DFT results

Task: estimate the r2SCAN result for orthorhombic Pd4AlSi (space group Pnma).
Answer: volume-normalized absorption cross section of a small nanosphere in water (400–700 nm) 19 μm²/μm³ and volume-normalized absorption cross section of a small nanosphere in water (700–1350 nm) 7.1 μm²/μm³

Q: What does r2SCAN give for orthorhombic Pb3TiO6 (space group Cmc2_1)?
A: The average electron effective mass is 0.79 m₀.

Task: estimate the r2SCAN result for Ra2PaF11 (space group Ibam).
Answer: average Ra Bader charge 1.82 e, average Pa Bader charge 3.31 e and average F Bader charge -0.63 e

Q: What does r²SCAN+rVV10 give for trigonal BaBiInBr6 (space group P-31c)?
A: The band center ε_5s − E_VBM of occupied In states is -2.39 eV, the 5p orbital population per In atom (occupied states) is 0.8, the 4p orbital population per Br atom (occupied states) is 5.5 and the band center ε_4p − E_VBM of occupied Br states is -2.45 eV.

Q: What does r²SCAN+rVV10 give for rhombohedral caesium dichloroiodide (space group R-3m)?
A: The average Cs Bader charge is 0.89 e, the average I Bader charge is 0.28 e and the average Cl Bader charge is -0.59 e.

Q: What does r2SCAN give for Cr4Mn5Al (space group P4/mmm)?
A: The local magnetic moment on Al is -0.08 Bohr magnetons.

Task: estimate the r²SCAN+U result for orthorhombic FeCm3O6 (space group Cmc2_1).
Answer: 2p orbital population per O atom (occupied states) 4.9 and band center ε_2p − E_VBM of occupied O states -3.03 eV

Task: estimate the r²SCAN+rVV10 result for CsHg2VCl8 (space group P-1).
Answer: minimum vanadium–chlorine bond distance d_min 2.33 Å, minimum mercury–chlorine bond distance d_min 2.44 Å and minimum cesium–chlorine bond distance d_min 3.42 Å

Q: What does r2SCAN give for hexagonal Ca3PdGa3Si2 (space group P-62m)?
A: The electric field gradient V_zz at Si is -6.10 ×10²¹ V/m² and the asymmetry parameter of the electric field gradient at Si is 0.00.

Q: What does r2SCAN give for NbReSi (space group P-62m)?
A: The shear elastic modulus is 133 GPa, the Young's modulus E is 341 GPa, the transverse contraction ratio is 0.28, the crystal density is 11.5 g/cm³, the B is 260 GPa and the universal anisotropy index A^U is 0.32.

Q: What does HSE06 give for orthorhombic Ba2MgZrSe5 (space group Cmc2_1)?
A: The computed minimum direct energy gap is 1.54 eV, the computed band gap with SOC is 1.36 eV and the computed direct band gap with SOC is 1.42 eV.

Task: estimate the r2SCAN result for rhombohedral Gd2Co3Zn14 (space group R-3m).
Answer: bulk modulus B_0 101 GPa

Task: estimate the r2SCAN result for tetragonal Ba2SrCaNi (space group P4/mmm).
Answer: minimum calcium–nickel bond distance d_min 2.94 Å, minimum barium–nickel bond distance d_min 3.08 Å and minimum barium–strontium bond distance d_min 4.26 Å

Task: estimate the r²SCAN+rVV10 result for C13H18N6O (space group P-1).
Answer: electric field gradient V_zz at O 15.7 ×10²¹ V/m², asymmetry parameter of the electric field gradient at O 0.99, O quadrupolar coupling constant C_Q (absolute value) 9.74 MHz and highest O NQR frequency 2.58 MHz

Task: estimate the r²SCAN+U result for RbTl2VF6 (space group P21/c).
Answer: saturation magnetization 0.12 T

Q: What does r2SCAN give for tetragonal YRhAl5 (space group P4/mmm)?
A: The average Y Bader charge is 1.32 e, the average Rh Bader charge is -4.43 e and the average Al Bader charge is 0.62 e.